First-principles data

When a Br-on-S substitution (3-fold site) in SnMo6S8 [R-3] (substituted fraction x = 1/16) is calculated with r2SCAN (remark: doubtful), the electronic DOS in a window of about ±0.4 eV centered on the Fermi energy is 0.392 states/eV per atom.
When a neutral Ga-on-As antisite (site 2 of 2) in ordered Ga0.75Al0.25P0.5As0.5 [P3m1] (32-atom host supercell, chemical potentials taken from the elemental phases) is calculated with LDA (remark: doubtful: it includes the strain energy of another functional's geometry), the energy of formation is 1.54 eV.
When a vanadium-on-Hf substitution in ordered Hf0.2Zr0.8O2 [I4/m] (substituted fraction x = 1/4) is calculated with WC (remark: doubtful: it includes the strain energy of another functional's geometry), the substitution energy E_sub is 5.04 eV.
When ordered Ge0.5Si0.5O2 [C2] is calculated with SevenNet-0+D3(BJ) (machine-learned potential), the mean atomic volume is 15.2 Å³ per atom.
When CsNaK2Cl4 [Amm2] is calculated with PBEsol (remark: doubtful), the harmonic mean of the directional hole effective masses is 2.878 mₑ.
When Ga2InAs3 [Imm2] is calculated with HSEsol, the calculated band-gap energy is 1.07 eV.
We ran MACE-MPA-0 (machine-learned potential) on Al3BSb4 [P-43m] and found that its mean atomic volume is 27.0 Å³ per atom.
We ran PET-OMat-S+D3(BJ) (machine-learned potential) on a nanosheet of ZnCl2 [R-3m] (4 monolayers) and found that its energy of cleavage is 0.22 J m⁻².
When a nanosheet of As2Te3 is calculated with AM05, the calculated largest energy gap near the Fermi level is 0.655 eV and the calculated gap between the highest occupied and lowest unoccupied levels is 0.655 eV.
Measurements on PbS (Fm-3m) find an ionisation energy of 5 eV (photoemission threshold). When the (001) surface plane of galena (PbS) (thickness t = 11.8 Å) is calculated with PBE, the E_vac − E_VBM is 4.35 eV.
We ran PBE on a Cl-on-Se substitution in ordered PbS0.5Se0.5 [R-3m] (substituted fraction x = 1/7) and found that its lattice parameter a is 4.331 Å, its c lattice constant is 21.29 Å, its average bond length at the dopant site (6 nearest neighbors) is 3.214 Å and its relative change in volume per atom is 0.424 %.
When a Hg2Na(10-10) slab [P6/mmm] (thickness t = 17.9 Å) is calculated with PBE, the work function is 3.82 eV.
When the (11-20) surface of ferroelectric LiNbO3 [R3c] (7.7 Å film) is calculated with HSE06@PBE, the E_vac − E_VBM is 8.34 eV.
Experimentally, Si (Ia-3) has a = 6.64 Å (dense form, cubic) and a density of 2.559 g/cm³ (Si-III (gamma), cubic, metastable, after pressure release). We ran r2SCAN on Si [Ia-3] and found that its lattice parameter a is 6.644 Å, its ρ is 2.544 g/cm3, its mean distance to the closest neighbouring atom is 2.315 Å and its shortest distance between non-H atoms is 2.315 Å.
When ordered Sn3Si6.5Ge10.5Al [Cm] (two dopants in close proximity) is calculated with AM05 (remark: doubtful: it includes the strain energy of another functional's geometry), the pair interaction energy (negative = attractive) is 0.372 eV.
When ZrTaC2 [R-3m] is calculated with PBE, the electronic DOS in a window of about ±0.2 eV centered on the Fermi energy is 0.275 states/eV per atom and the average Fermi velocity is 7.460 10⁵ m/s.
When tetragonal gamma-AlLiO2 is calculated with HSE06, the calculated largest energy gap near the Fermi level is 6.314 eV and the calculated gap between the highest occupied and lowest unoccupied levels is 6.314 eV.
We ran MACE-MPA-0+D3(BJ) (machine-learned potential) on Ti4Co4SbAs3 [P-43m] and found that its bulk modulus B is 194 GPa.
When Ru substituting for Fe (site 2 of 3) in Fe6Co2PtNi3 [Amm2] (16.7% Ru) is calculated with PBEsol (remark: doubtful), the electronic DOS in a window of about ±0.4 eV centered on the Fermi energy is 1.125 states/eV per atom.
When a C-on-N substitution (site 3 of 8) in ordered Ge1.5Si1.5N4 [Pm] (substituted fraction x = 1/16) is calculated with HSE06, the calculated largest energy gap near the Fermi level is 2.775 eV, the calculated gap between the highest occupied and lowest unoccupied levels is 2.183 eV, the total spin moment ms of the cell is 1 Bohr magnetons and the highest spin magnetic moment among all atomic sites is 0.411 Bohr magnetons.
When Al7MgP8 [Fmm2] (two dopants in close proximity) is calculated with SCAN (remark: doubtful: it includes the strain energy of another functional's geometry), the pair interaction energy (negative = attractive) is 0.033 eV.
When a PaSb2(100) slab [P4/nmm] (thickness t = 10.7 Å) is calculated with MACE-MPA-0 (machine-learned potential), the specific surface energy is 0.99 J m⁻².
When a (110) film of AlRu (about 8 Å thick) is calculated with LDA, the electronic DOS in a window of about ±0.2 eV centered on the Fermi energy is 0.872 states/eV per atom.
We ran PBEsol on Sc2Al [P63/mmc] and found that its electronic DOS in a window of about ±0.2 eV centered on the Fermi energy is 1.245 states/eV per atom.
When the (11-20) surface of In3PAsSb [P3m1] (6.5 Å film) is calculated with PBE (remark: doubtful: it includes the strain energy of another functional's geometry), the specific surface energy is 0.45 J m⁻².
We ran PBE+D3(BJ) on a sheet of WMoSe4 [C2/m] (1 layer) and found that its E_vac − E_VBM is 5.17 eV.
We ran PET-MAD-S 1.6 (machine-learned potential) on the (100) surface of In2GaAs3 [I-4m2] (4.2 Å film) and found that its specific surface energy is 0.49 J m⁻².
When a film with its surfaces parallel to the (10-10) planes of InSc2 (with a thickness of about 9 Å) is calculated with LDA, the electronic DOS in a window of about ±0.2 eV centered on the Fermi energy is 1.049 states/eV per atom.
When the (100) surface of Mn2Fe2Co [C2/m] (11.5 Å film) is calculated with PBEsol, the specific surface energy is 3.26 J m⁻².
We ran PBE on a Cu-on-Cd substitution in CdSiN2 [R3m] (substituted fraction x = 1/7) and found that its calculated gap between the highest occupied and lowest unoccupied levels is 0.000 eV.
We ran PET-OMat-S (machine-learned potential) on an IrNbSi(001) slab [Pnma] (thickness t = 3.6 Å) and found that its specific surface energy is 2.41 J m⁻².
When Al3Ga2InAsP5 [Cm] is calculated with PET-OMat-S (machine-learned potential), the bulk modulus B is 72 GPa.